TiVMo2O6 in #146, (0001) in-plane biaxial strain of +2.4%
functional: r2SCAN+D3(BJ)-ATM
remark: doubtful: the cells may be in different spin or electronic states, so their differences needn't come from the stated change
magnetization M: 0.52 μB per atom

Mg4ZnO5 in #139, 9 GPa
functional: DFT (PBEsol)
mean atomic volume: 9.0 Å3/atom

In2Ga4AsP3BiSb in #5
functional: DFT (r2SCAN)
mean atomic volume: 25.6 Å3/atom

LiCa2NS in #123
functional: DFT (PBEsol)
C33: 129.8 GPa
C44: 37.63 GPa
VRH Poisson's ratio: 0.198
speed of sound (longitudinal, polycrystalline): 7.253 km/s
transverse wave speed c_T in a polycrystalline solid: 4.449 km/s
θ_D from elastic constants: 566.9 K

HfNbTa2Ge2 in Cmcm, at 10 GPa
functional: DFT (PBEsol)
lowest optical-branch frequency at the BZ center (negative for an imaginary mode): -52.58 1/cm

PdIn2 in #140
functional: MACE-MPA-0 (machine-learned potential)
lowest optical-branch frequency at the BZ center (negative for an imaginary mode): 65.78 1/cm

Cs2AgRhH6 in P-3m1
functional: DFT (r2SCAN)
mean atomic volume: 18.0 Å3/atom

InAlO3 in #160
functional: PET-OMat-S (machine-learned potential)
K_0: 182 GPa

Li2AuCu3 in P4/mmm
functional: hybrid DFT (HSE06)
mean atomic volume: 13.9 Å3/atom

LaCo2GeP in #107
functional: DFT (r2SCAN)
magnetization M: 0.34 μB per atom

LaPbSbO6 in #149, 15 GPa
functional: DFT (PBEsol)
mean atomic volume: 13.3 Å3/atom

MgSn3S2Se2 in #160
functional: MACE-MPA-0 (machine-learned potential)
K_0: 49 GPa